DFT results

| Formula | Symmetry | Case | Method | Remark | Result |
|---|---|---|---|---|---|
| Ti3VC3 | Cmcm, orthorhombic | - | GGA-PBEsol | - | average DOS within approximately ±0.4 eV of the Fermi level 0.455 states/eV per atom |
| A15 V3Al | - | arsenic-for-aluminum substitution, 25% As | GGA-PBEsol | - | average DOS within approximately ±0.4 eV of the Fermi level 1.357 states/eV per atom; total spin moment m_s of the cell 0.000 μ_B; maximum atom-resolved spin moment 0.000 μ_B |
| BaPbTa15O32 | R3, rhombohedral | - | LAK | - | average DOS within approximately ±0.4 eV of the Fermi level 0.167 states/eV per atom |
| Pt2CuIn | P4/mmm, tetragonal | - | r²SCAN | - | average DOS within approximately ±0.4 eV of the Fermi level 0.259 states/eV per atom; Voigt–Reuss–Hill shear modulus 68.47 GPa; E_VRH 183.5 GPa; single-crystal elastic constant C11 257.5 GPa; single-crystal elastic constant C12 155.8 GPa; single-crystal elastic constant C13 160.1 GPa |
| InAg | Pmma, orthorhombic | - | HSE03 | - | average DOS within approximately ±0.4 eV of the Fermi level 0.262 states/eV per atom; mixing energy relative to Ag and In in the P63/mmc structure -30.05 meV atom⁻¹ |
| Sr2FeO3 | Immm, orthorhombic | neutral krypton interstitial, 30-atom cell | GGA-PBEsol | - | average DOS within approximately ±0.4 eV of the Fermi level 0.409 states/eV per atom; spin polarisation in the vicinity of the Fermi level -85.78 %; total spin moment m_s of the cell 14 μ_B; maximum atom-resolved spin moment 3.022 μ_B |
| Ru2CoNi3Al6 | P4mm | - | GGA-PBEsol | - | average DOS within approximately ±0.4 eV of the Fermi level 0.450 states/eV per atom |
| Ta3W13 | Amm2, orthorhombic | neutral tungsten vacancy (site 1 of 7), 32-atom cell | r²SCAN | - | average DOS within approximately ±0.4 eV of the Fermi level 0.475 states/eV per atom |
| Hf6VC7 | C2/m, monoclinic | neutral carbon vacancy (site 4 of 4), 42-atom cell | HSE | - | average DOS within approximately ±0.4 eV of the Fermi level 0.160 states/eV per atom |
| Mg3PtAl3Ge2 | P-62m, hexagonal | lead-for-germanium substitution, 1 in 6 | GGA-PBEsol | - | average DOS within approximately ±0.4 eV of the Fermi level 0.218 states/eV per atom |
| W | Im-3m | Sn substituting for W, 1 in 54 | r²SCAN | doubtful | average DOS within approximately ±0.4 eV of the Fermi level 0.466 states/eV per atom |
| HfTiW14 | Cmmm | - | GGA-PBEsol | - | average DOS within approximately ±0.4 eV of the Fermi level 0.465 states/eV per atom |
| In3Se4 | R-3m, rhombohedral | zirconium-for-indium substitution (3-fold site), 1 in 12 | v2-sregTM | - | average DOS within approximately ±0.4 eV of the Fermi level 0.266 states/eV per atom |
| Mg5Rh6Cu | C2/m, monoclinic | palladium-for-rhodium substitution (next to 2 Cu, 6 Mg and 6 Rh), 1 in 12 | r²SCAN | - | average DOS within approximately ±0.4 eV of the Fermi level 0.736 states/eV per atom |
| TaNb2MoS8 | P-6m2, hexagonal | neutral niobium self-interstitial, 48-atom cell | r2SCAN+D3(BJ) | doubtful | average DOS within approximately ±0.4 eV of the Fermi level 0.264 states/eV per atom; spin polarisation in the vicinity of the Fermi level -17.50 %; total spin moment m_s of the cell 3.397 μ_B |
| CuAl2-type AgIn2 | - | aluminum-for-indium substitution, 6.25% Al | GGA-PBEsol | doubtful: the k-mesh, or the interpolation on it, may be too coarse | average DOS within approximately ±0.4 eV of the Fermi level 0.356 states/eV per atom |
| Sc6IrTe2 | P31m, trigonal | chlorine-for-tellurium substitution, 1 in 12 | r²SCAN | - | average DOS within approximately ±0.4 eV of the Fermi level 0.867 states/eV per atom |
| Ta2NbMo3 | P4/mmm, tetragonal | neutral molybdenum antisite on the niobium site, 24-atom cell | HSE | - | average DOS within approximately ±0.4 eV of the Fermi level 0.586 states/eV per atom |
| Ag7In2Ga2Sn | Cmmm, orthorhombic | platinum-for-silver substitution (next to 8 Ag and 4 Sn), 1 in 14 | HSE | - | average DOS within approximately ±0.4 eV of the Fermi level 0.266 states/eV per atom |
| ZrWN2 | P-6m2, hexagonal | oxygen-for-nitrogen substitution (next to 2 W and 3 Zr), 1 in 16 | GGA-PBEsol | - | average DOS within approximately ±0.4 eV of the Fermi level 0.387 states/eV per atom |
| Sc2Ru3In | Cmmm, orthorhombic | - | GGA-PBEsol | - | average DOS within approximately ±0.4 eV of the Fermi level 0.940 states/eV per atom |
| La2AsSb | P63/mmc | neutral La vacancy, 32-atom cell | HSE | - | average DOS within approximately ±0.4 eV of the Fermi level 0.297 states/eV per atom |
| D022 VAl3 | I4/mmm, tetragonal | beryllium-for-aluminum substitution (site 2 of 2), 1 in 27 | MS1 | - | average DOS within approximately ±0.4 eV of the Fermi level 0.306 states/eV per atom |
| MnRhCoSi | F-43m, cubic | - | GGA-PBEsol | - | average DOS within approximately ±0.4 eV of the Fermi level 0.404 states/eV per atom; spin polarisation in the vicinity of the Fermi level 38.63 %; maximum atom-resolved spin moment 3.294 μ_B |
| Zr8C4N | R-3m, rhombohedral | - | HSE | doubtful: the average over energy may be far from the value at the Fermi level itself, and can even change the other way | average DOS within approximately ±0.4 eV of the Fermi level 0.269 states/eV per atom |
| Ir2Cu3Al5 | C2/m | - | GGA-PBEsol | - | average DOS within approximately ±0.4 eV of the Fermi level 0.308 states/eV per atom |
| Pt2Pd | I4/mmm, tetragonal | - | r2SCAN+SOC | - | average DOS within approximately ±0.4 eV of the Fermi level 1.413 states/eV per atom |
| Ir4Pt2AlCo5 | I4/mmm, tetragonal | - | r²SCAN | - | average DOS within approximately ±0.4 eV of the Fermi level 0.842 states/eV per atom; spin polarisation in the vicinity of the Fermi level -27.56 %; maximum atom-resolved spin moment 2.214 μ_B |
| anti-CdI2-type Ti2O | P-3m1, trigonal | rhenium-for-titanium substitution, 1 in 18 | HSE12s | - | average DOS within approximately ±0.4 eV of the Fermi level 0.267 states/eV per atom |
| Ti3Co2Li3 | P-62m | - | OFR2 | - | average DOS within approximately ±0.4 eV of the Fermi level 0.764 states/eV per atom |
| LaBiRu2O6 | R3, rhombohedral | neutral oxygen vacancy (5-fold site), 30-atom cell | r²SCAN | doubtful: the average over energy may be far from the value at the Fermi level itself, and can even change the other way | average DOS within approximately ±0.4 eV of the Fermi level 0.643 states/eV per atom |
| Hf3Fe2In3 | P31m | - | TM | - | average DOS within approximately ±0.4 eV of the Fermi level 0.763 states/eV per atom |